DFT results

[DFT-r2SCAN] CdSnTe₂ in P4/mmm: V/N = 30.0 Å³ per atom
[rVV10] C₆H₁₈Cr₂N₁₂ in R-3: V/N = 10.2 Å³ per atom
[PET-MAD-S 1.6 (machine-learned potential)] OsSn2 in I4/mcm, +1.5% uniaxial strain along [100]: V/N = 19.7 Å³ per atom
[PET-OMAD-S (machine-learned potential)] In₅N₃As₂ in I4/mmm, 6 GPa: V/N = 16.5 Å³ per atom
[MEAM (force field)] Ti₂VNi₃ in R-3m, -2% [1-100] uniaxial strain: V/N = 13.7 Å³ per atom
[DFT-r2SCAN] Y₂AuMg in Fm-3m, (111) in-plane biaxial strain of -1%: V/N = 24.4 Å³ per atom
[DFT-HSE06] LaLi₃Al₂ in P6/mmm, +0.5% [11-20] uniaxial strain: V/N = 20.8 Å³ per atom
[DFT-r2SCAN] Zr₂Ta₂NbFe in C2/m: V/N = 18.6 Å³ per atom